{"compound": "W9S17", "space_group": "C2/m", "method": "r2SCAN+rVV10", "density [g/cm³]": 7.59, "energy above the convex hull of competing phases [meV per atom]": 70, "atomisation energy per atom [eV atom⁻¹]": 5.75}